Computed values

r2SCAN meta-GGA gives Ca3BCNCl2 (Pnma) an electron mass (along b) of 0.46 m_e, an electron mass (along a) of 0.80 m_e and an electron mass (along c) of 1.1 m_e. r2SCAN+U gives SrVSi2O7 (Cmcm, #63) a net magnetic moment of 0.00 μB per atom. r2SCAN+rVV10 shifted to the HSE06 gap gives C12H18O2 (P-1, #2) a refractive index at 589 nm (at 19° from b) of 1.61, a refractive index at 589 nm (nearly perpendicular to the ab plane) of 1.64 and a refractive index at 589 nm (at 3° from a) of 1.69. r2SCAN meta-GGA gives Cu3(P2O7)2 (P-1, #2) a formation energy of -1.74 eV per atom. r2SCAN meta-GGA gives SrMgAg2Sn2 (P-3m1) a volume of 24.7 Å³ per atom. r2SCAN meta-GGA predicts that BaPbGeO4 (P212121, #19) has a field gradient Vzz (Ge) of -5.05 ×10²¹ V/m², a field gradient's asymmetry (Ge) of 0.55, a quadrupole coupling size (Ge) of 23.9 MHz and a highest NQR line (Ge) of 3.89 MHz. r2SCAN meta-GGA predicts that Fe2CoPt8 (C2/m, #12) has a site moments (Fe) of 3.44 μB and a site moments (Co) of 2.26 μB. HSE06 hybrid DFT predicts that K3Sm2AcTe6 (C2/m, #12) (remark: 4f levels left out) has a calculated least direct gap of 2.57 eV, a calculated band gap with spin-orbit coupling of 1.81 eV and a calculated least direct gap with spin-orbit coupling of 2.43 eV.